First-principles data

[PBE] Na3Ag2Cl5 in C2/m: calculated E_g = 2.5 eV